Simulation summary

HSE06 on r²SCAN geometries gives an O atom (neighbours Ga at 1.82 Å (which has 4 O), In at 2.02 Å (4 O), Zn at 2.02 Å (5 O); 2.89 Å from the defect) at interstitial H (charge -1; as H on metal; nearest metals Zn at 1.6 Å, In at 1.8 Å, In at 3.4 Å, In at 3.4 Å and Zn at 3.4 Å) in InGaZnO4 (amorphous, quench rate = 3 K/ps) (remark: such values missed their lab check; a learned potential made the glass; usually not the lowest form at this charge; includes a lasting rearrangement of the glass; the sign means little, as η is near 1) a ¹⁷O NMR quadrupolar coupling parameter C_Q of -4.39 MHz and an electric field gradient asymmetry parameter of 0.97.